Computed values

| Formula | System | Method | Remark | Segregation energy relative to a substitutional site in bulk Cu (negative = favorable segregation) [eV] |
|---|---|---|---|---|
| Cl at the Σ5 (001) twist grain boundary in fcc Cu | substituting for Cu 1.1 Å from the boundary plane, one solute atom per 0.64 nm² | DFT-r2SCAN | this method missed its lab check | -0.90 |